First-principles data

Formula	Symmetry	Case	Theory	Remark	Result
Al$_3$CuLa	Fmm2, No. 42	-	PBEsol	-	DOS near E$_F$ (about ±0.4 eV) 0.297 states/eV per atom; G$_H$ 57.36 GPa; Hill Young's modulus E$_H$ 141.2 GPa; isotropic Poisson ratio (VRH) 0.231; polycrystalline longitudinal elastic wave velocity v$_l$ 5.784 km s⁻¹; transverse wave speed c$_T$ in a polycrystalline solid 3.419 km s⁻¹
YZn$_9$Zr$_2$	C2/m, No. 12	-	HSE06	-	DOS near E$_F$ (about ±0.4 eV) 0.536 states/eV per atom
As$_2$ScY$_2$	P4/mbm, No. 127	neutral Y vacancy, 30-atom cell	r2SCAN+SOC	-	DOS near E$_F$ (about ±0.4 eV) 0.581 states/eV per atom
TaWSSe3	Cm	-	BEEF-vdW	-	DOS near E$_F$ (about ±0.4 eV) 0.350 states/eV per atom
Sr4Ni4Sn7Si	Cm	-	HSE06	-	DOS near E$_F$ (about ±0.4 eV) 0.375 states/eV per atom; mixing enthalpy with respect to Cmcm SrNiSi$_2$ and Cmcm SrNiSn$_2$ 16.60 meV per atom
Mo$_3$Ta$_2$W$_3$	Pmm2, No. 25	neutral W-on-Ta antisite defect (next to 4 Mo, 4 Ta and 6 W), 32-atom cell	HSE06	-	DOS near E$_F$ (about ±0.4 eV) 0.355 states/eV per atom
B$_8$NbV$_7$	C2, No. 5	-	HSE06	-	DOS near E$_F$ (about ±0.4 eV) 0.256 states/eV per atom; mixing enthalpy with respect to I41/amd VB and I41/amd NbB 35.52 meV per atom
AgGa$_4$Ir$_3$Sr$_2$	P$\bar{4}$m2, No. 115	neutral O at an interstitial site, 30-atom cell	PBEsol	-	DOS near E$_F$ (about ±0.4 eV) 0.439 states/eV per atom
Cu$_2$Si	P$\bar{6}$2m, No. 189	neutral H at an interstitial site, 27-atom cell	HSE06	-	DOS near E$_F$ (about ±0.4 eV) 0.198 states/eV per atom
CrPt2Al	P4/mmm	neutral Cr vacancy, 32-atom cell	r2SCAN	-	DOS near E$_F$ (about ±0.4 eV) 0.466 states/eV per atom; spin polarization near the Fermi level 39.10 %; net spin magnetization integrated over the cell 27.3 μ_B; maximum site-projected spin moment 3.514 μ_B
TaV2W2Si10	I4/mmm	Mo substituting for W, 12.5% Mo	r2SCAN	-	DOS near E$_F$ (about ±0.4 eV) 0.267 states/eV per atom
C$_2$MoNb$_2$Ta	P3m1, No. 156	-	r2SCAN	-	DOS near E$_F$ (about ±0.4 eV) 0.357 states/eV per atom
LaPtAs	P63/mmc	-	LDA	-	DOS near E$_F$ (about ±0.4 eV) 0.369 states/eV per atom
BiNb$_3$	Pm$\bar{3}$n, No. 223	Sb atom occupying a Bi lattice site, 1 in 8	BEEF-vdW	-	DOS near E$_F$ (about ±0.4 eV) 0.695 states/eV per atom
corundum-type O$_3$V$_2$	-	Cl atom occupying an O lattice site, 1 in 24	PBEsol	doubtful	DOS near E$_F$ (about ±0.4 eV) 0.616 states/eV per atom; spin polarization near the Fermi level 24.04 %; net spin magnetization integrated over the cell 14.22 μ_B; maximum site-projected spin moment 1.126 μ_B
Al$_5$NbRu$_6$	C2/m, No. 12	Sn atom occupying an Al lattice site (site 3 of 3), 1 in 10	MS-PBEl	-	DOS near E$_F$ (about ±0.4 eV) 0.581 states/eV per atom
Hf5Si3	P63/mcm	Sc substituting for Hf (15-fold site), 10% Sc	LDA+SOC	-	DOS near E$_F$ (about ±0.4 eV) 0.519 states/eV per atom
Ba2Mg17	R-3m	neutral Mg vacancy (10-fold site), 38-atom cell	PBEsol+D3(BJ)	-	DOS near E$_F$ (about ±0.4 eV) 0.547 states/eV per atom
Ca2MgPt4Sn3	P-4m2	neutral Sn-on-Ca antisite, 30-atom cell	r2SCAN	-	DOS near E$_F$ (about ±0.4 eV) 0.461 states/eV per atom
tau-MnAl	P4/mmm	Ir substituting for Mn, 1 in 16	MS-PBEl	-	DOS near E$_F$ (about ±0.4 eV) 0.525 states/eV per atom; spin polarization near the Fermi level -44.01 %; net spin magnetization integrated over the cell 39.24 μ_B; maximum site-projected spin moment 2.768 μ_B
PSZr	C2/m, No. 12	neutral Zr self-interstitial, 30-atom cell	r2SCAN	-	DOS near E$_F$ (about ±0.4 eV) 0.201 states/eV per atom
BNi$_2$Pt	Cmcm, No. 63	neutral O at an interstitial site, 24-atom cell	v2-sregTM	-	DOS near E$_F$ (about ±0.4 eV) 0.657 states/eV per atom
211 MAX phase AlCTa$_2$	-	Ti atom occupying a Ta lattice site, 1 in 16	r2SCAN+SOC	-	DOS near E$_F$ (about ±0.4 eV) 0.285 states/eV per atom
Ca2Ag3Au5P4	Pm	-	HSE06	-	DOS near E$_F$ (about ±0.4 eV) 0.127 states/eV per atom
PPtS	P2$_1$3, No. 198	-	r2SCAN	-	DOS near E$_F$ (about ±0.4 eV) 0.457 states/eV per atom
9R-BaO$_3$Ru	R$\bar{3}$m, No. 166	Ag atom occupying a Ru lattice site (site 2 of 2), 1 in 6	PBEsol	-	DOS near E$_F$ (about ±0.4 eV) 0.618 states/eV per atom
Ba$_2$Pt$_5$Si	I4mm, No. 107	Sn atom occupying a Si lattice site, 1 in 4	SOGGA	-	DOS near E$_F$ (about ±0.4 eV) 0.378 states/eV per atom
O$_2$Zr$_3$	R$\bar{3}$c, No. 167	-	PBEsol	-	DOS near E$_F$ (about ±0.4 eV) 0.315 states/eV per atom
Cu$_3$Ni	R$\bar{3}$m, No. 166	-	LDA	-	DOS near E$_F$ (about ±0.4 eV) 0.635 states/eV per atom
Bi$_2$Pd$_4$Sr	I4/mcm, No. 140	Au atom occupying a Pd lattice site, 12.5% Au	mTASK	-	DOS near E$_F$ (about ±0.4 eV) 0.425 states/eV per atom
Ca$_3$Cu$_2$Sb$_4$Zn$_2$	P$\bar{3}$m1, No. 164	neutral Zn-on-Cu antisite defect, 44-atom cell	PBEsol	-	DOS near E$_F$ (about ±0.4 eV) 0.213 states/eV per atom
GeNi$_3$Pd$_2$RuSi$_2$	Amm2, No. 38	-	PBEsol	-	DOS near E$_F$ (about ±0.4 eV) 0.497 states/eV per atom; mixing enthalpy with respect to P$\bar{6}$2m Pd$_3$Ni$_3$GeSi$_2$ and P$\bar{6}$2m Ru$_3$Ni$_3$GeSi$_2$ 28.75 meV per atom